Ag3Pd13 (space group Amm2) / r2SCAN meta-GGA / lattice constant a: 7.853 Å / b-axis length: 7.933 Å / c: 7.868 Å
scrutinyite (lead dioxide), Si substituting for Pb (Si_Pb), 1/8 substitution / PET-OMat-S (machine-learned potential) / energy of substitution: -3.85 eV
Ir7Co5 (space group Cmmm) / r2SCAN meta-GGA / mass density: 17.54 g/cc / mean nearest-neighbour (NN) spacing: 2.561 Å / lattice constant a: 5.278 Å / b-axis length: 15.79 Å / c: 3.726 Å / average distance between Co and its 12 nearest neighbours: 2.618 Å
Ni5MgAsP (space group C2/c) / HSE03 (remark: doubtful: it includes the strain energy of another functional's geometry) / energy of mixing ΔE_mix (reference states: MgNi5P2 and MgNi5As2, both in space group Immm): 5.573 meV atom⁻¹
Ga2Sr3O6 (space group I4/mmm), (1 0 1) face, 7.6 Å slab / MS1 / ionization energy: 5.02 eV
Ga5InP4As2 (space group Pm), Se substituting for As (Se_As) (next to 2 Ga and 2 In), 1/4 substitution / WC / computed maximum bandgap in the neighbourhood of the Fermi energy: 0.783 eV / computed E_LUMO − E_HOMO: 0.000 eV
CuInAl4O8 (space group F-43m), neutral Al-on-In antisite, 56-atom cell, from the pure elements / r2SCAN meta-GGA / formation enthalpy: -3.55 eV
Ag3Cu (space group P-6m2) / HSEsol / DOS within ~0.2 eV of EF: 0.244 states/eV per atom / ⟨vF⟩: 14.61 10⁵ m/s